Calculated properties

At the r2SCAN level, Sn3Nb10Ta2As (space group Pmmm, no. 47) (remark: metallic, and in good metals electrons carry most of the heat) shows a bulk over shear modulus of 3.23, a longitudinal sound speed of 5.05 km/s, a transverse sound speed of 2.36 km/s, a mean sound speed of 2.66 km/s, a Debye temperature of 301 K and a minimum lattice thermal conductivity of 0.79 W/(m K).
According to r2SCAN, TaNbZn (space group Cmmm) has a unscreened plasma energy of free electrons of 4.03 eV, a least unscreened plasma energy over polarisations of 3.86 eV, a lowest plasmon of 18.86 eV, a sunlight absorbed by an opaque piece of 39 %, a daylight through a 10 nm film of 17 % and a width of hyperbolic range of 0.00 eV.
At the r2SCAN level, Sc6GeS5 (space group C2/m, no. 12) shows a reflectance (450 nm) of 33 %, a reflectance (550 nm) of 29 %, a reflectance (633 nm) of 20 % and a reflectance (650 nm) of 18 %.
At the r2SCAN+rVV10 level, C2H8N5O3P (space group P21/c, no. 14) shows a nearest neighbours (H–N) of 1.01 Å, a nearest neighbours (H–O) of 1.02 Å, a nearest neighbours (C–N) of 1.31 Å, a nearest neighbours (H–P) of 1.40 Å and a nearest neighbours (P–O) of 1.51 Å.
According to r2SCAN+rVV10, TlNaCs2Sb2 (space group Ibam, no. 72) has a distance to the next valence band of 0.11 eV.
According to r2SCAN, PdRh3Ca2As4 (space group P-4m2, no. 115) has an electrons per atom (filled shells, As 4p) of 3.7 and a band centre from the Fermi level (filled shells, As 4p) of -4.13 eV.
At the r2SCAN+rVV10 level, Cs2PuI6 (space group Fm-3m) shows a distance to the next valence band of its spin of 0.00 eV.
According to r2SCAN+rVV10, Ca2CdAsP (space group Cmc21) has a hole mass (along a) of 0.24 m_e, a hole mass (along b) of 0.97 m_e and a hole mass (along c) of 1.6 m_e.
At the r2SCAN level, SrPt2Ga2 (space group P4/nmm) shows a states at Fermi level with spin-orbit coupling of 0.46 per eV per atom.
According to r2SCAN+rVV10, Al2Se5 (space group C2/m, no. 12) has an elastic constant (C11) of 28.1 GPa, an elastic constant (C12) of 8.2 GPa, an elastic constant (C13) of 8.8 GPa, an elastic constant (C22) of 99.3 GPa, an elastic constant (C23) of 13.4 GPa and an elastic constant (C33) of 43.6 GPa.
According to r2SCAN, cubic perovskite HgRbF3 has an electrons per atom (filled shells, Rb 4p) of 6.0, a band centre from the valence band top (filled shells, Rb 4p) of -9.24 eV, an electrons per atom (filled shells, Hg 5d) of 9.9, a band centre from the valence band top (filled shells, Hg 5d) of -4.49 eV, an electrons per atom (filled shells, F 2p) of 5.8 and a band centre from the valence band top (filled shells, F 2p) of -3.01 eV.
According to r2SCAN+U shifted to the HSE06 gap, TiVO3 (space group R3c) has a refractive index at 589 nm (across c) of 3.54 and a refractive index at 589 nm (along c) of 3.19.
According to r2SCAN, Sc4MgAg (space group P4/mmm) has a site moments (Ag) of 0.03 μB.
According to r2SCAN, Pd2Pt8Al (space group Immm) has a plasma frequency of 4.09 eV, a rms Fermi velocity of 3.46 ×10⁵ m/s, a resistivity times mean free path of 11.3 ×10⁻¹⁶ Ω m², a lowest plasma frequency of 3.38 eV, a highest plasma frequency of 4.51 eV and a resistivity times mean free path along best axis of 9.13 ×10⁻¹⁶ Ω m².
At the r2SCAN+U+rVV10 level, TlBiMn2Cl8 (space group P-1) shows an energy above hull of 83 meV/atom, a density of 4.04 g/cm³ and a formation energy with spin-orbit coupling of -1.275 eV/atom.
According to r2SCAN, BiVO4 (space group C2) has a mean Bader charge (Bi) of 2.06 e, a mean Bader charge (V) of 2.26 e and a mean Bader charge (O) of -1.08 e.